First-principles data

A neutral S vacancy in BaAl2S4 (space group P4/nbm) (28-atom cell, from the pure elements) was studied in DFT-HSE06, where its defect formation energy equals 3.83 eV.
A neutral Ga vacancy (site 4 of 4) in In3Ga4PAs6 (space group P1) (28-atom cell, from the pure elements) was studied in SevenNet-0 (machine-learned potential), where its defect formation energy equals 1.94 eV.